First-principles data

Task: estimate the HSE06+SOC result for holes in monoclinic Al1 La1 S4 Sr1 (P21/m).
Answer: Seebeck coefficient (1e+18 cm⁻³ doping, 600 K) 630 μV K⁻¹, Seebeck coefficient (1e+19 cm⁻³ doping, 600 K) 432 μV K⁻¹, Seebeck coefficient (1e+20 cm⁻³ doping, 600 K) 238 μV K⁻¹ and Seebeck coefficient (1e+21 cm⁻³ doping, 600 K) 64 μV K⁻¹

Q: What does HSE06+SOC give for n-type carriers in trigonal C1 F2 Y2 (P-3m1)?
A: The Seebeck coefficient (1e+18 cm⁻³ doping, 600 K) is -626 μV K⁻¹, the Seebeck coefficient (1e+19 cm⁻³ doping, 600 K) is -429 μV K⁻¹, the Seebeck coefficient (1e+20 cm⁻³ doping, 600 K) is -236 μV K⁻¹ and the Seebeck coefficient (1e+21 cm⁻³ doping, 600 K) is -84 μV K⁻¹.

Q: What does HSE06+SOC give for holes in cubic Hf3N4?
A: The Seebeck coefficient (1e+18 cm⁻³ doping, 600 K) is 600 μV K⁻¹, the Seebeck coefficient (1e+19 cm⁻³ doping, 600 K) is 403 μV K⁻¹, the Seebeck coefficient (1e+20 cm⁻³ doping, 600 K) is 214 μV K⁻¹ and the Seebeck coefficient (1e+21 cm⁻³ doping, 600 K) is 82 μV K⁻¹.

Q: What does HSE06+SOC give for n-type carriers in stillwellite-type CaBPO5?
A: The Seebeck coefficient (1e+18 cm⁻³ doping, 600 K) is -497 μV K⁻¹, the Seebeck coefficient (1e+19 cm⁻³ doping, 600 K) is -302 μV K⁻¹ and the Seebeck coefficient (1e+20 cm⁻³ doping, 600 K) is -126 μV K⁻¹.

Task: estimate the r²SCAN+SOC result for electrons in Cd3O2S (Cc) (remark: The undoped crystal's own electrons and holes change the coefficient by 10 μV/K or more up to 10¹⁸ per cm³ at 600 K and up to 10¹⁸ at 900 K, and the second set's often at heavier doping and lower temperature too. Those values hang on the gap, and on giving electrons and holes the same relaxation time. r2SCAN usually makes a gap too narrow. HSE06 gives these bands a gap of 1.14 eV).
Answer: Seebeck coefficient (1e+18 cm⁻³ doping, 600 K) -275 μV K⁻¹, Seebeck coefficient (1e+19 cm⁻³ doping, 600 K) -130 μV K⁻¹ and Seebeck coefficient (1e+20 cm⁻³ doping, 600 K) -47 μV K⁻¹

Task: estimate the r²SCAN+SOC result for electrons in Al2SnS4 (Cccm).
Answer: Seebeck coefficient (1e+18 cm⁻³ doping, 600 K) -603 μV K⁻¹, Seebeck coefficient (1e+19 cm⁻³ doping, 600 K) -405 μV K⁻¹, Seebeck coefficient (1e+20 cm⁻³ doping, 600 K) -219 μV K⁻¹ and Seebeck coefficient (1e+21 cm⁻³ doping, 600 K) -103 μV K⁻¹

Q: What does HSE06+SOC give for n-type carriers in rhombohedral La1 O12 Sr3 Ta3 (R3m)?
A: The Seebeck coefficient (1e+18 cm⁻³ doping, 600 K) is -660 μV K⁻¹, the Seebeck coefficient (1e+19 cm⁻³ doping, 600 K) is -462 μV K⁻¹, the Seebeck coefficient (1e+20 cm⁻³ doping, 600 K) is -273 μV K⁻¹ and the Seebeck coefficient (1e+21 cm⁻³ doping, 600 K) is -118 μV K⁻¹.

Q: What does HSE06+SOC give for n-type carriers in hexagonal Na2 O2 (P-62m)?
A: The Seebeck coefficient (1e+18 cm⁻³ doping, 600 K) is -554 μV K⁻¹, the Seebeck coefficient (1e+19 cm⁻³ doping, 600 K) is -357 μV K⁻¹, the Seebeck coefficient (1e+20 cm⁻³ doping, 600 K) is -173 μV K⁻¹ and the Seebeck coefficient (1e+21 cm⁻³ doping, 600 K) is -54 μV K⁻¹.

Task: estimate the r²SCAN+SOC result for holes in orthorhombic SrPbO3 (Pnma) (remark: The undoped crystal's own electrons and holes change the coefficient by 10 μV/K or more up to 10¹⁹ per cm³ at 900 K, and the second set's often at heavier doping and lower temperature too. Those values hang on the gap, and on giving electrons and holes the same relaxation time. r2SCAN usually makes a gap too narrow. HSE06 gives these bands a gap of 1.36 eV).
Answer: Seebeck coefficient (1e+18 cm⁻³ doping, 600 K) 758 μV K⁻¹, Seebeck coefficient (1e+19 cm⁻³ doping, 600 K) 560 μV K⁻¹, Seebeck coefficient (1e+20 cm⁻³ doping, 600 K) 362 μV K⁻¹ and Seebeck coefficient (1e+21 cm⁻³ doping, 600 K) 173 μV K⁻¹

Q: What does HSE06+SOC give for n-type carriers in rhombohedral Br3 Y1 (R-3)?
A: The Seebeck coefficient (1e+18 cm⁻³ doping, 600 K) is -776 μV K⁻¹, the Seebeck coefficient (1e+19 cm⁻³ doping, 600 K) is -578 μV K⁻¹, the Seebeck coefficient (1e+20 cm⁻³ doping, 600 K) is -380 μV K⁻¹ and the Seebeck coefficient (1e+21 cm⁻³ doping, 600 K) is -182 μV K⁻¹.

Task: estimate the HSE06+SOC result for holes in trigonal F6 K2 Pd1 (P-3m1) (remark: The holes are so heavy that they may hop rather than move in bands, which the calculation assumes).
Answer: Seebeck coefficient (1e+18 cm⁻³ doping, 600 K) 837 μV K⁻¹, Seebeck coefficient (1e+19 cm⁻³ doping, 600 K) 639 μV K⁻¹, Seebeck coefficient (1e+20 cm⁻³ doping, 600 K) 440 μV K⁻¹ and Seebeck coefficient (1e+21 cm⁻³ doping, 600 K) 240 μV K⁻¹

Q: What does r²SCAN+SOC give for holes in YBiSn2O7 (Imma)?
A: The Seebeck coefficient (1e+18 cm⁻³ doping, 600 K) is 644 μV K⁻¹, the Seebeck coefficient (1e+19 cm⁻³ doping, 600 K) is 447 μV K⁻¹, the Seebeck coefficient (1e+20 cm⁻³ doping, 600 K) is 256 μV K⁻¹ and the Seebeck coefficient (1e+21 cm⁻³ doping, 600 K) is 112 μV K⁻¹.